First-principles data

Cu$_2$Ba (Fd-3m, No. 227) | PET-OMAD-S (machine-learned potential) | shear modulus (Hill average) 6.52 GPa | Young's modulus (Hill average) 18.69 GPa | elastic constant C11 56.08 GPa | elastic constant C12 41.62 GPa | elastic constant C44 6.09 GPa | Poisson's ratio (Hill average) 0.433
ordered Mg$_{0.875}$Hg$_{0.125}$O (Pmmm, No. 47) | PET-MAD-S 1.6 (machine-learned potential) | shear modulus (Hill average) 93.06 GPa | Young's modulus (Hill average) 231.5 GPa | Poisson's ratio (Hill average) 0.244 | longitudinal speed of sound in a polycrystal 7.313 km/s | transverse speed of sound in a polycrystal 4.256 km/s | elastic Debye temperature 650.9 K
In3GaTe4 (R3m) | MACE-MPA-0+D3(BJ) (machine-learned potential) | shear modulus (Hill average) 12.33 GPa | Young's modulus (Hill average) 30.46 GPa | elastic constant C11 53.04 GPa | elastic constant C12 18.80 GPa | elastic constant C13 7.57 GPa | elastic constant C33 20.91 GPa
In5PAs4 (Imm2) | GGA-PBEsol | shear modulus (Hill average) 27.49 GPa | Young's modulus (Hill average) 71.16 GPa | Poisson's ratio (Hill average) 0.294 | Vickers hardness (empirical estimate) 4.151 GPa | longitudinal speed of sound in a polycrystal 4.163 km/s | transverse speed of sound in a polycrystal 2.247 km/s
Ga$_2$AlBSb$_3$As (Pm, No. 6) | SevenNet-l3i5 (machine-learned potential) | shear modulus (Hill average) 20.71 GPa | Young's modulus (Hill average) 54.68 GPa | highest zone-centre vibration of the computed cell 545.9 cm⁻¹ | energy of mixing from AlB3Sb3As and AlGa3Sb3As in the Pm structure 37.24 meV/atom | Poisson's ratio (Hill average) 0.320 | Vickers hardness (empirical estimate) 3.127 GPa
ordered Al$_{0.25}$In$_{0.75}$P$_{0.5}$As$_{0.25}$Sb$_{0.25}$ (P1, No. 1) | PET-OMat-S (machine-learned potential) | shear modulus (Hill average) 29.11 GPa | Young's modulus (Hill average) 73.87 GPa | highest zone-centre vibration of the computed cell 390.1 cm⁻¹ | energy of mixing from In4P2AsSb and Al4P2AsSb in the I-4 structure 2.396 meV/atom | Poisson's ratio (Hill average) 0.269 | Vickers hardness (empirical estimate) 4.396 GPa
In$_4$AsBi$_3$ (P-43m, No. 215) | HSE06 hybrid DFT | shear modulus (Hill average) 19.65 GPa | Young's modulus (Hill average) 50.70 GPa | elastic constant C11 58.19 GPa | elastic constant C12 31.32 GPa | elastic constant C44 25.35 GPa | Poisson's ratio (Hill average) 0.290
FeMn$_5$ (P-62m, No. 189) | MACE-MPA-0 (machine-learned potential) | shear modulus (Hill average) 81.09 GPa | Young's modulus (Hill average) 218.2 GPa | elastic constant C11 367.9 GPa | elastic constant C12 196.9 GPa | elastic constant C13 143.5 GPa | elastic constant C33 414.6 GPa
ordered Mo$_{0.5}$W$_{0.5}$Rh$_2$Cu (Cmmm, No. 65) | PET-MAD-S 1.6 (machine-learned potential) | shear modulus (Hill average) 87.06 GPa | Young's modulus (Hill average) 232.5 GPa | highest zone-centre vibration of the computed cell 247.0 cm⁻¹ | energy of mixing from WRh2Cu and MoRh2Cu in the I4/mmm structure -0.220 meV/atom | Poisson's ratio (Hill average) 0.335 | longitudinal speed of sound in a polycrystal 5.319 km/s
WPbBaO$_6$ (P312, No. 149) | PET-MAD-S 1.6 (machine-learned potential) | shear modulus (Hill average) 28.34 GPa | Young's modulus (Hill average) 76.24 GPa | elastic constant C11 176.4 GPa | elastic constant C12 107.5 GPa | elastic constant C13 48.33 GPa | elastic constant C33 77.49 GPa
Zn2SnSiAs2P2 (P1) | MACE-MPA-0 (machine-learned potential) | shear modulus (Hill average) 32.06 GPa | Young's modulus (Hill average) 83.56 GPa | highest zone-centre vibration of the computed cell 421.5 cm⁻¹ | energy of mixing from Zn2SnSiAs4 and Zn2SnSiP4 in the I-4 structure -1.523 meV/atom | Poisson's ratio (Hill average) 0.303 | longitudinal speed of sound in a polycrystal 5.041 km/s
FrLuS2 (P63/mmc) | PET-MAD-S 1.6+D3(BJ) (machine-learned potential) | shear modulus (Hill average) 25.97 GPa | Young's modulus (Hill average) 65.72 GPa | elastic constant C11 85.74 GPa | elastic constant C12 27.71 GPa | elastic constant C13 21.24 GPa | elastic constant C33 109.1 GPa
ordered In$_{0.5}$Ga$_{0.5}$VAs$_2$ (Amm2, No. 38) | MACE-MPA-0 (machine-learned potential) | shear modulus (Hill average) 13.96 GPa | Young's modulus (Hill average) 36.30 GPa | highest zone-centre vibration of the computed cell 227.6 cm⁻¹ | Poisson's ratio (Hill average) 0.300 | longitudinal speed of sound in a polycrystal 3.152 km/s | transverse speed of sound in a polycrystal 1.685 km/s
Al$_2$BeSiN$_4$ (I-42m, No. 121) | GGA-PBEsol | shear modulus (Hill average) 136.5 GPa | Young's modulus (Hill average) 336.6 GPa | elastic constant C11 311.0 GPa | elastic constant C12 153.3 GPa | elastic constant C13 157.2 GPa
Ba3Mg3AsN2H3 (R3) | MACE-MPA-0 (machine-learned potential) | shear modulus (Hill average) 22.41 GPa | Young's modulus (Hill average) 57.34 GPa | elastic constant C11 82.83 GPa | elastic constant C12 41.20 GPa | elastic constant C13 27.96 GPa | elastic constant C33 49.29 GPa
Zn$_7$Se$_2$S$_4$Te (Cm, No. 8) | PET-OMAD-S (machine-learned potential) | shear modulus (Hill average) 30.57 GPa | Young's modulus (Hill average) 79.56 GPa | highest zone-centre vibration of the computed cell 322.7 cm⁻¹ | energy of mixing from Zn7Se6Te and Zn7S6Te in the Imm2 structure 4.446 meV/atom | Poisson's ratio (Hill average) 0.301 | longitudinal speed of sound in a polycrystal 4.696 km/s